Calculated properties

r2SCAN shifted to the HSE06 gap predicts that rhombohedral TlRh(CO3)2 (space group R-3) has a static index of refraction (electronic only) of 2.02, an electronic contribution to the dielectric constant of 4.10, a RI at 589 nm of 2.10, a zero-frequency electronic birefringence Δn(0) of 0.279, a Δn at 589 nm of 0.325 and an Abbe number Vd of 18. r2SCAN gives tetragonal Cu5ZnAl4 (space group P4/mmm) a volume per atom of 12.8 Å^3/atom. r2SCAN predicts that cubic Au2Si (space group Fm-3m) has a Fermi-level density of states g(EF) in the presence of SOC of 0.36 per eV per atom. r2SCAN predicts that monoclinic SrAu6Ga2 (space group C2/m) has a L* value of 85, a CIE 1976 a* coordinate of 0.00, a b* of 7 and a CIELAB chroma C* of 7. HSE06 predicts that hexagonal Ag3F4 (space group P63/m) has a calculated Eg (one spin channel) of 2.83 eV. r2SCAN gives monoclinic samarium calcium oxyborate (space group Cm) an electron density-of-states effective mass of 0.75 m₀, a NC (300 K) of 1.6e+19 per cm³, an energy distance from the lowest conduction band to the next of 0.49 eV, a hole effective mass mh* of 3.2 m₀, a density of states effective mass of holes of 3.4 m₀ and an effective density of states for holes at T = 300 K of 1.6e+20 per cm³. r2SCAN+U+rVV10 shifted to the HSE06 gap gives triclinic TlMnSn2Cl8 (space group P-1) a refractive index at 589 nm for light polarized at 22° to a of 1.93, a refractive index at 38° from [001] at a wavelength of 589 nm of 2.12 and an index of refraction at 26° to the b-axis for a wavelength of 589 nm of 2.40. HSE06 predicts that RbPdVS4 (space group I4/mcm) has a calculated VBM–CBM gap of 2.20 eV. r2SCAN predicts that La2SiO4(CN2) (space group P-1) has a C45 of 3.7 GPa, a C46 of 3.9 GPa and a C56 of 7.9 GPa. r2SCAN gives orthorhombic Y11Co4In9 (space group Cmmm) a DOS(EF) of 0.49 per eV per atom. HSE06 gives Na2NpTiO6 (space group P4mm) a calculated VBM–CBM gap of 3.46 eV. r2SCAN shifted to the HSE06 gap predicts that BiPtScO6 (space group P42nm) has a static index of refraction (electronic only) of 2.51, an electronic contribution to the dielectric constant of 6.28, a RI at 589 nm of 2.79, a zero-frequency electronic birefringence Δn(0) of 0.320, a Δn at 589 nm of 0.394 and a threshold energy for direct absorption of 1 per micrometer of 2.16 eV.